DFT results

InGaZnO4 in a low-density amorphous state at 4.75 g/cm³, In atom (neighbours O at 2.07, 2.09, 2.17, 2.18 and 2.28 Å; nearest metal Ga at 3.01 Å; 4.96 Å from the defect) at an O vacancy (charge +1; the missing O was bonded to 2 Ga and 1 Zn; nearest metals Ga at 1.7 Å, Ga at 1.9 Å, Zn at 2.3 Å, Ga at 3.6 Å and In at 3.8 Å) by LAK on r2SCAN geometries (remark: not checked against measurements; a learned potential made the glass; the isotropic part lacks core polarization; this form is never the stable one in HSE06) => isotropic ¹¹⁵In hyperfine coupling 118 MHz, principal ¹¹⁵In hyperfine value (smallest in size) 116 MHz, principal ¹¹⁵In hyperfine value (middle in size) 116 MHz, principal ¹¹⁵In hyperfine value (largest in size) 122 MHz
Hf0.5Zr0.5O2 (polar orthorhombic Pca2₁) doped with Sr on 6.25% of the cation sublattice and charge-balanced by vacancies on 3.12% of O sites, stress-free, one quasi-random Hf15Zr15Sr2O62 cell, uniform polarization reversal with the polar and spacer layers swapping roles by r2SCAN+rVV10 (remark: this method missed its lab check; real films switch at far lower fields) => intrinsic coercive field from the path's steepest slope (forward) 6.3 MV/cm, intrinsic coercive field from the path's steepest slope (backward) 1.5 MV/cm
wurtzite-structure GaN with 16.7% of its cation sites occupied by Y, (0001) film at -1% biaxial strain, one quasi-random Ga40Y8N48 cell by GGA-PBEsol (remark: the same calculation in r2SCAN+rVV10 missed its lab check) => optical permittivity perpendicular to c 6.21, optical permittivity along c 6.39
the gas-phase ligand exchange SiCl4 + Si2H6 → SiHCl3 + SiH3SiH2Cl by transition-state theory with Eckart tunneling on ωB97M-V//ωB97X-D3(BJ) (remark: not checked against measurements) => log10 of the rate constant in cm³ molecule⁻¹ s⁻¹ (100 °C, high-pressure limit) -39.5, log10 of the rate constant in cm³ molecule⁻¹ s⁻¹ (200 °C, high-pressure limit) -34.1, log10 of the rate constant in cm³ molecule⁻¹ s⁻¹ (300 °C, high-pressure limit) -30.5, log10 of the rate constant in cm³ molecule⁻¹ s⁻¹ (400 °C, high-pressure limit) -28.0
gaseous AlCl2(NCMe), name: (acetonitrile)dichloroaluminium by ωB97M-V//ωB97X-D3(BJ) (remark: not checked against measurements) => adiabatic ionization energy 5.55 eV
fcc Ir Σ3(111)[1-10] symmetrical tilt grain boundary with Al solute, one solute atom per 0.77 nm² by GGA-PBEsol (remark: only its sign in r2SCAN was checked against measurements) => Rice-Wang change in the work of separation per solute atom (negative if embrittling) (solute left where the cleavage finds it) -0.26 eV
Si, Ni_i center by DD-RSH-CAM (remark: a lower state may be missing; less sure for a partly filled d or f shell; this method missed its lab check) => transition level above valence band (+1/0) 0.97 eV, transition level below conduction band (+1/0) 0.12 eV
C2H6* on Si-terminated IrSi(011) (setting with b < a < c) by rev-vdW-DF2 => longest C-H bond length within the adsorbate 1.11 Å, C-C bond length within the adsorbate 1.52 Å
gaseous GaMeCl2, name: dichloro(methyl)gallium by ωB97X-D3(BJ) => zero-point energy 1.055 eV, lowest harmonic wavenumber 27 cm-1, highest harmonic wavenumber 3181 cm-1
Cl diffusion along the coincidence interface of Mo(110) with Ti-terminated TiN(111), matched at 14:13 surface cells, rotated by 0.8°, TiN strained by 0.2% and -2.7% by RPBE (remark: the same calculation in r2SCAN missed its lab check; an idealized interface) => segregation energy from its most stable site in bulk Mo (negative if bound) -1.38 eV
splitting of a free WCl3Br molecule into neutral WCl3 and Br fragments by r2SCAN-D4//ωB97X-D3(BJ) (remark: not checked against measurements) => bond dissociation energy at 0 K 3.43 eV
TiAlN2 (I41/amd), Pt on Ti's site, an ordered alloy by optB86b-vdW on r2SCAN geometries (remark: not checked against measurements) => solution energy (against bulk Pt and bulk Ti) 6.76 eV
a free-standing (001) film of 8 cation layers cut from tetragonal (P42/nmc) Hf0.5Zr0.5O2, indexed on a 3.6 × 3.6 × 5.2 Å cell, Hf and Zr in alternate planes, bare by r2SCAN+rVV10 (remark: not checked against measurements) => surface energy (mean of both faces) 1.71 J/m2, energy relative to the bulk monoclinic (P21/c) phase 435.5 meV per cation, energy of the crystal that it was cut from relative to the bulk monoclinic (P21/c) phase 94.5 meV per cation, magnitude of the difference between its faces' vacuum levels 0.00 eV
gas-phase reaction GeCl2(py) → GeCl2 + pyridine, py: pyridine by PBE0-D3(BJ) (remark: not checked against measurements) => bond dissociation enthalpy at 298 K 97.8 kJ/mol, reaction entropy at 298 K and 1 bar 160 J/(mol K)
α-quartz SiO2 (#154), nearest-neighbor C_Si–V_O pair, charge -1, spin 1/2, about C1 symmetry, nucleus: Si with 4 O at 1.60 to 1.64 Å, 2.78 Å from the atom with the most spin by r2SCAN on HSE06 geometries => net spin on the atom (in its Voronoi cell) 0.016 electrons
Al1 Ni1 (#221), in compression along [110], other stresses relaxed by r²SCAN => lowest phonon frequency (over a small supercell's wavevectors without the translations, negative if imaginary, at 12% compressive strain) 2.45 THz
Ga dangling bond (backed by three N) with added Cl near the interface of Al2O3 on Al0.25Ga0.75N(0001), 0.8 Å into the Al0.25Ga0.75N from interface 1, the Ga face, (0001), of Al0.25Ga0.75N against Al2O3 by HSE (remark: one site in one model; the site was built around H, so may be tight; a lower structure may be missing; not checked against measurements) => passivation reaction energy (negative if exothermic) exchanging atoms with Cl2 molecules (Fermi level at mid-gap of Al0.25Ga0.75N) -0.47 eV, passivation reaction energy (negative if exothermic) from HCl, releasing 1/2 H2 (Fermi level at mid-gap of Al0.25Ga0.75N) 0.51 eV
uncovered TiN(100) surface, reaction Ru(dmbd)(CO)3 → Ru(dmbd)(CO)2* + CO* (dissociative adsorption; dmbd = 2,3-dimethylbutadiene), 1.16 nm² cell by r2SCAN+rVV10 (remark: this method missed its lab check on barriers) => activation barrier (from the adsorbed state) 0.79 eV, transition-state energy (relative to the separated reactants) -1.00 eV, overall barrier (largest rise from any state to a later one) 0.79 eV
HfO2 (polar orthorhombic Pca2₁) doped with Ca on 3.12% of the cation sublattice and charge-balanced by vacancies on 1.56% of O sites, (001) film at +1% biaxial strain, one quasi-random Hf31CaO63 cell, single domain, axis 1 the long one and 3 along the polarization as counted from fluorite by DFT-LDA (remark: not checked against measurements) => elastic constant C11 375 GPa, elastic constant C22 392 GPa, elastic constant C33 376 GPa, elastic constant C23 127 GPa, elastic constant C13 120 GPa, elastic constant C12 142 GPa
amorphous indium gallium zinc oxide with an atomic ratio of In:Ga:Zn = 1:1:2, O atom (bonded to 2 In and 2 Zn; 3.63 Å from the defect) at interstitial H (charge -1; as a hydroxyl; nearest metals Ga at 2.5 Å, Zn at 2.8 Å, In at 2.9 Å, Ga at 3.0 Å and Zn at 3.3 Å) by LAK on r2SCAN geometries (remark: such values missed their lab check; a learned potential made the glass; metals trap two of the electrons, and in HSE06 such forms are almost never as stable as charge +1; includes a lasting rearrangement of the glass) => quadrupole coupling C_Q of ¹⁷O 2.97 MHz
reaction HCl* → Cl* + H* on Ni/Si-terminated NiSi(111) precovered with 2.6 Si per nm², 1.16 nm² cell by harmonic transition-state theory on optB88-vdW//rev-vdW-DF2 (remark: the same calculation in rev-vdW-DF2 missed its lab check on clean surfaces' barriers) => log10 of the forward rate constant in s⁻¹ (200 °C) 10.7, log10 of the forward rate constant in s⁻¹ (300 °C) 10.8, log10 of the forward rate constant in s⁻¹ (400 °C) 10.9, log10 of the backward rate constant in s⁻¹ (300 °C, per site at unit coverages) 0.5, log10 of the reaction probability per collision from the gas (300 °C) -0.8
amorphous indium gallium zinc oxide with an atomic ratio of In:Ga:Zn = 1:4:1, Ga atom (neighbours O at 1.83, 1.88, 1.89 and 1.96 Å; nearest metal Ga at 2.94 Å; 1.82 Å from the defect) at an O vacancy (charge +1; the missing O was bonded to 1 In and 2 Ga; nearest metals Ga at 1.8 Å, Ga at 1.9 Å, In at 2.2 Å, Ga at 3.0 Å and Ga at 3.2 Å) by r²SCAN (remark: a learned potential made the glass; this form is never the stable one in HSE06) => net s spin on the atom (in its PAW sphere) 0.016 electrons, net p spin on the atom (in its PAW sphere) 0.021 electrons, net d spin on the atom (in its PAW sphere) 0.011 electrons
neutral B atom interacting with a neutral N atom in vacuum, lowest electronic state found, classical scattering by the repulsive part of the potential, by centre-of-mass energy by scalar-relativistic CCSD(T) (remark: not checked against measurements) => momentum-transfer cross section (at 100 eV) 1.13 Å², momentum-transfer cross section (at 300 eV) 0.503 Å²
N on O's site in amorphous In-Ga-Zn oxide (In:Ga:Zn = 10:1:1), at an O site originally bonded to In at 2.11 Å, In at 2.18 Å, In at 2.20 Å, In at 2.44 Å by HISS (remark: a learned potential made the glass; not checked against measurements, and a related check on crystals missed; one site in one model) => transition level below conduction band (+1/-1) 0.50 eV, transition level above valence band (+1/-1) 2.35 eV